Computed values

With HSE, we obtain for polar orthorhombic (Pca21) ZrO2 with Er on 18.8% of the cation sites and compensating vacancies on 4.69% of the O sites (stress-free, one quasi-random Zr26Er6O61 cell, single domain, axis 1 the long one and 3 along the polarization as counted from fluorite) (remark: not checked against measurements; the polar phase is strongly distorted; a more distorted form of the stress-free polar phase is lower) a second-order elastic constant C44 of 65 GPa, a second-order elastic constant C55 of 53 GPa and a second-order elastic constant C66 of 75 GPa. Calculations on Ni5Al3 in Cmmm (with the a axis shorter than b) with RPBE + Boltzmann transport (remark: the same calculation in r2SCAN missed its lab check) yield a phonon-limited electrical resistivity along a at 673 K of 32.2 μΩ-cm, an electrical resistivity due to phonon scattering at 673 K, current along b of 49.0 μΩ-cm, a phonon-limited electrical resistivity along c at 673 K of 31.1 μΩ-cm and an orientationally averaged phonon-limited resistivity at 673 K of 35.9 μΩ-cm. Calculations on Sn–N bond cleavage in Sn(OH)₃-NHSn(OH)₃ (a cluster model of the oxidized tin nitride surface) by F⁻ in aqueous solution (with 3 extra explicit water molecules and 1 M etchant, route where the new group first attaches to the metal) with ωB97M-V/SMD//B3LYP-D4 (remark: this method missed its lab check; the metal has fewer neighbors than in many solids, so may react far more easily than its film; the metal may hold too few waters; ωB97M-V's barriers on metals are below measured ones; forms with a further bridge, which can be much lower, were left out) yield a Gibbs free energy barrier at 25 °C (largest rise from the reactants or any preceding minimum) of 71.8 kJ mol⁻¹ and a log10 of the per-bond transition state theory rate in s⁻¹ at 25 °C in 1 M etchant of 0.2. With r²SCAN on r²SCAN+rVV10 geometries, we obtain for a free-standing (201) film of 8 cation layers cut from antipolar orthorhombic (Pbca) ZrO2 (indexed on a 10.1 × 5.3 × 5.1 Å cell, with 3 H2O taken up on each face per 75 Å² cell) (remark: not checked against measurements) an energy above the monoclinic bulk (space group P21/c), with H₂O referenced to the free molecule at 0 K of 186.2 meV per cation and an E_rel of the parent crystal (reference: bulk monoclinic P21/c) of 39.8 meV per cation. With DD-PBE0 on HSE06 geometries, we obtain for the Cr_Si defect in diamond cubic silicon (charge 0, spin 1, about Td symmetry, nucleus: Si with 4 Si at 2.35 to 2.36 Å, 3.87 Å from the atom with the most spin, mean of 12 alike) (remark: may be spin-contaminated) a local spin population from Voronoi analysis of -0.007 electrons. With rev-vdW-DF2//r²SCAN+rVV10, we obtain for the reaction C4H12NSi* + H2O → C4H13NOSi + H* at a full inhibitor layer of bis(dimethylamino)dimethylsilane (bound by SiMe2(NMe2)2 + H* → SiC4H12N* + C2H7N; 1.8 per nm²) on a-Al₂O₃ with a surface OH coverage of 7.2 per nm² (1.11 nm² supercell) (remark: r2SCAN+rVV10 missed its lab check on layers' densities and losses; a higher saddle may lie on the way; one patch of a glass that a learned potential made; the slab has a lower form) a surface reaction barrier starting from the adsorbed state of 1.76 eV and an E_TS − E(separated reactants) of 1.06 eV. With r²SCAN+rVV10, we obtain for monoclinic ZrO₂, space group P21/c, with Y on 6.25% and Ta on 6.25% of cation sites (ε_xx = ε_yy = +2% referred to the polar phase's (001) plane, this phase's own lowest-energy orientation, one SQS realization, Zr₂₈Y₂Ta₂O₆₄) (remark: not checked against measurements) a mean static relative permittivity at constant strain of 20.0, a static permittivity normal to the film at fixed strain, with its long axis in the film's plane and its twofold axis in the film's plane of 22.7, an average ion-clamped dielectric constant ε_∞ of 4.84, a lowest principal static dielectric constant at constant strain of 16.6, an intermediate principal clamped static permittivity ε^S of 20.5 and a largest principal static ε_r at constant strain of 22.8. With r²SCAN+rVV10//rev-vdW-DF2, we obtain for CH₂C(O)CHC(CH)O on the (111) surface of platinum (remark: the same calculation in rev-vdW-DF2 missed its lab check) a formation energy (gas-phase references: CH₄, H₂O, H₂) of 6.42 eV. Calculations on zirconium-alloyed rutile TiO₂ containing 1 Zr in place of Ti per 8 formula units ((110) film with in-plane lattice parameters fixed to those of RuO₂, P1 symmetry, ideal rutile axes ordered a ≤ b) with PBEsol on r²SCAN+rVV10 geometries (remark: this method missed its lab check; functionals give different space groups; for one orientation of the dopants) yield an ε_∞,aa of 7.23, a b-axis optical permittivity of 7.22 and an ε^∞_cc of 8.19. Calculations on SnS-structured monolayer SnTe (at -2% biaxial strain, uniform polarization reversal at fixed lattice, at the transition state) with r²SCAN+rVV10 (remark: not checked against measurements) yield a shortest Sn–Te interatomic distance for Sn with 5 neighbours of 2.90 Å and a maximum Sn–Te bond length for Sn with coordination number 5 of 3.20 Å. Calculations on an O vacancy (charge +1; the missing O was bonded to 3 In and 1 Zn; nearest metals In at 1.6 Å, In at 2.0 Å, In at 2.8 Å, Zn at 2.8 Å and Zn at 3.3 Å) in low-density amorphous InGaZnO₄ (5.24 g/cm³) with HSE (remark: not checked against measurements; a learned potential made the glass) yield an energy with respect to the mean of the two adjacent charge states (positive means this state is never stable) of 1.37 eV. Calculations on an O atom (neighbours Ga at 1.80 Å (which has 4 O), In at 2.12 Å (6 O), In at 2.16 Å (5 O); 5.28 Å from the defect) at an O vacancy holding one H (charge 0; as H on metal; the missing O was bonded to 2 In and 2 Ga; nearest metals Ga at 2.0 Å, In at 2.3 Å, Ga at 2.4 Å, In at 2.4 Å and Ga at 3.4 Å) in amorphous indium gallium oxide with an atomic In:Ga ratio of 3:1 with HSE06 on r²SCAN geometries (remark: a learned potential made the glass; it may ionize in a larger cell; this form is never the stable one in HSE06) yield a s-like net spin within the atom's PAW radius of 0.007 electrons and an atomic p spin population (PAW sphere) of 0.050 electrons. Calculations on a melt-quenched Ta₂N interlayer about 10 Å thick between bcc Mo(110) electrodes (3 small samples averaged, order bottom to top, close-packed directions aligned) with r²SCAN (remark: this method missed its lab check; a learned potential made the glass; the film has reacted with the leads; it has moments that may be an artifact) yield a rigid work of separation at the weakest rigid cut of 5.01 J/m² and a relaxed W_sep at the weakest rigid cut of 3.91 J/m². With DLPNO-CCSD(T)/CBS//B3LYP-D4 plus ωB97M-V/SMD solvation, we obtain for the aqueous cleavage of the Si-C bond of Si(OH)3-CH=CH2 (a cluster model of a low-k film, as made or after a plasma) by HF2⁻ (3 further explicit waters, etchant at 1 mol/L, associative path) (remark: this method missed its lab check; the change with temperature is unreliable) a log10 of the per-bond transition state theory rate in s⁻¹ at 80 °C in 1 M etchant of -7.0. Calculations on the gas-phase dissociative electron attachment e⁻ + TiCpH3 → TiH3 + Cp⁻ with B2GP-PLYP-D3(BJ)//ωB97X-D3(BJ) (remark: not checked against measurements) yield a thermodynamic threshold (T = 0 K) of 2.32 eV. With r²SCAN+rVV10, we obtain for the removal of one surface atom as TiF4(g) on HF-adsorbed anatase TiO₂(101) (3.4 HF/nm², initially bare) (1.16 nm² surface cell) (remark: not checked against measurements; a rebuilt layer, which a real surface needn't reach; an upper bound) an energy cost of removal at the easiest site found, with any ligands abstracted from the surface of 5.29 eV. With harmonic transition-state theory on r²SCAN+rVV10//rev-vdW-DF2, we obtain for the O-transfer step from adsorbed CCHC(C)CH(C)O to the Ru(10-11) surface, CCHC(C)CH(C)O* → CCHC(C)CHC* + O* (remark: the same calculation in rev-vdW-DF2 missed its lab check on barriers) a 200 °C forward rate constant, log10(k/s⁻¹) of 10.2, a 300 °C forward rate constant, log10(k/s⁻¹) of 10.7, a 400 °C forward rate constant, log10(k/s⁻¹) of 11.1 and a log10(k_rev/s⁻¹) at 300 °C, per site at unit coverages of -5.4. With r²SCAN on HSE06 geometries, we obtain for Cu on Si's site in Si2N2O in Cmc21 (charge 0, spin 3/2, about C1 symmetry, nucleus: O with 1 Si at 1.60 Å and 1 Cu at 1.81 Å, 1.81 Å from the atom with the most spin) a ¹⁷O quadrupole coupling constant of -3.55 MHz and a local spin population from Voronoi analysis of 0.224 electrons. Calculations on the reaction Si-N + H2O → Si-OH + H-N of one molecule with one Si-N bond in hydrogenated amorphous silicon carbonitride (SiCN:H) with 21% H (modelled as Si46N32C26H28) (at one 1.79 Å bond picked as typical, with the attacked Si bonded to 3 N and 1 C, and the leaving N to 3 Si at angles of 116° and 120° to the bond) with transition-state theory on r²SCAN+rVV10 (remark: not checked against measurements; the glass is a bond-switching model; this glass's gap and easiest reactions may be those of defects; the attacked bond doesn't fully break; a higher saddle may lie on the way; no tunnelling or back reaction) yield a log10 rate coefficient (s⁻¹, molecule already at the bond, 400 °C) of -1.8, a log10(r/s⁻¹) for the per-bond rate r at 400 °C and an equilibrium gas pressure of 1 bar of -5.9, a log10 rate coefficient (s⁻¹, molecule already at the bond, 900 °C) of 4.2 and a log10(r/s⁻¹) for the per-bond rate r at 900 °C and an equilibrium gas pressure of 1 bar of -1.3. With r²SCAN, we obtain for Ag segregated at the Σ3 (111)[1-10] symmetric tilt grain boundary in fcc Cu (solute concentration at the boundary of 1 atom/0.66 nm²) (remark: not checked against measurements) a surface binding energy of the solute relative to a substitutional site in bulk Cu, negative for binding, at the most stable site on either fracture surface of -0.58 eV. Calculations on the gas-phase dissociation SnCl4(NCMe) → SnCl3(NCMe) + Cl (NCMe: acetonitrile) with r²SCAN-D4//ωB97X-D3(BJ) (remark: not checked against measurements) yield a dissociation energy at 0 K of 3.37 eV. With HSE, we obtain for the V_N–Ge_Si pair in beta-silicon nitride in P6₃/m (charge 0, spin 1/2, on the N site with 3 Si at a mean 1.73 Å, about Cs symmetry, nucleus: Si with 3 N at 1.72 to 1.74 Å, with the most spin) (remark: the isotropic part lacks core polarization) a smallest-magnitude principal value of the ²⁹Si hyperfine tensor of -508 MHz, a middle principal silicon-29 HFC value by magnitude of -508 MHz and a largest-magnitude principal component of A(²⁹Si) of -616 MHz. With PBE0-D3(BJ), we obtain for gaseous GaBr3(OMe2) an interatomic distance between the central gallium atom and the bromine atom of the ligand of 2.286 Å, an interatomic distance between the central gallium atom and the oxygen atom of the ligand of 2.053 Å, an IAO atomic charge at the Ga center of 0.61 e and a Bader partial charge on the Ga centre of 1.52 e. With CCSD(T)//ωB97X-D3(BJ), we obtain for the gas-phase ion-pair dissociation e⁻ + CO(OH)₂ → C(OH)₂⁺ + O⁻ + e⁻ (parent molecule: carbonic acid) (remark: not checked against measurements) a thermodynamic threshold (T = 0 K) of 14.33 eV. Calculations on the Alᵢ defect in B1 magnesium oxide (defects of charge +3, ignoring scattering from mobile carriers) with r²SCAN + T-matrix and Boltzmann transport (remark: this method missed its lab check on dopants that give free carriers; the defect's scattering is probably a little low) yield a lattice contribution to the thermal conductivity at 300 K with 1 × 10¹⁷ defects per cm³ of 53.7 W/(m K), a phonon heat conductivity for 1 × 10¹⁸ defects per cubic centimetre at 300 K of 53.3 W/(m K), a phononic thermal conductivity at 300 K with 1 × 10¹⁹ defects per cubic centimetre of 49.3 W/(m K), a lattice thermal conductivity at 300 K for a defect concentration of 1 × 10²⁰ cm⁻³ of 31.6 W/(m K) and a lattice part of the thermal conductivity at 300 K with 1 × 10²¹ defects per cm³ of 13.1 W/(m K). With HSE, we obtain for an O vacancy near the interface of amorphous Al2O3 on amorphous InGaZnO4 (2.5 Å into the amorphous InGaZnO4 from interface 2, at a site bonded to 1 Ga + 2 In + 1 Zn) (remark: one site in one model; one charge is only metastable; the glass itself may hold the carrier; a nearby site is lower; a lower state of another sort isn't counted; a lower structure may be missing; this method missed its lab check) a Fermi level above the amorphous InGaZnO₄ VBM at which charge states +2 and +1 have equal formation energy of 3.24 eV, an E_CBM(a-InGaZnO₄) − ε(+2/+1) of -0.62 eV, a Fermi level above the amorphous Al₂O₃ VBM at which charge states +2 and +1 have equal formation energy of 3.14 eV and an E_CBM(a-Al₂O₃) − ε(+2/+1) of 2.30 eV. With HSE06 + Boltzmann transport with a constant mean free path, we obtain for orthorhombic Sr₂Pd in Pnma (at the r2SCAN equilibrium geometry, lattice constants ordered b < a < c) (remark: the same calculation in r2SCAN missed its lab check) a low-field Hall coefficient R_0 for H ∥ a at T = 295 K of -5.24 ×10⁻¹⁰ m³/C, an ordinary Hall coefficient R_0 at 295 K in a weak field parallel to b (negative for electron-like carriers) of -8.20 ×10⁻¹⁰ m³/C, a normal Hall coefficient at 295 K in a weak magnetic field parallel to c (negative for n-type conduction) of -21.1 ×10⁻¹⁰ m³/C and an ordinary R_H at 295 K (low-field limit, directional average, negative if electron-like) of -11.5 ×10⁻¹⁰ m³/C. Calculations on wurtzite Al0.67Sc0.33N with Si on 6.25% of the cation sites and compensating vacancies on 2.08% of the cation sites (stress-free, one quasi-random Al28Sc16Si3N48 cell) with r²SCAN+rVV10 (remark: not checked against measurements) yield an a-axis lattice constant of 3.247 Å and a lattice parameter c of 5.016 Å. Calculations on orthorhombic nickel monosilicide (NiSi) in Pnma (MnP-type, b < a < c, equibiaxial tensile strain in the (001) plane, relaxed along the plane normal) with r²SCAN yield a relative volume change at 10% biaxial strain of 6.0 %, a relative volume change at 11.2% biaxial strain of 6.0 %, a relative volume change at 11.7% biaxial strain of 6.2 %, a relative volume change at 12% biaxial strain of 6.3 %, a relative volume change at 12.5% biaxial strain of 6.6 % and a relative volume change at 13% biaxial strain of 6.9 %. Calculations on gas-phase cleavage of the parent ion AsOCl₂⁺ into the fragment ion AsOCl⁺ and atomic Cl with ωB97M-V//ωB97X-D3(BJ) (remark: not checked against measurements) yield an E_diss at 0 K of 2.29 eV. Calculations on the m-HfO₂(-111)-supported Mo_4 cluster (bare support) (lowest in energy among the flat-lying isomers) with r²SCAN+rVV10 yield a min. d(Mo–Mo), intracluster of 2.21 Å, a shortest interatomic distance to O in the surface of 2.12 Å, a cluster net charge from Bader analysis of 0.82 e, a net Hirshfeld spin moment of the cluster of 0.0 μ_B and a metal–support adhesion energy of the whole cluster, with the free cluster held in its adsorbed shape (positive if bound) of 6.26 eV. With rev-vdW-DF2//r²SCAN+rVV10, we obtain for ZnEt2 adsorbed on a free monolayer of WS2 (molecularly adsorbed at 0.72 per nm²) (remark: not checked against measurements) an electronic adsorption energy ΔE_ads, exothermic negative of -0.47 eV.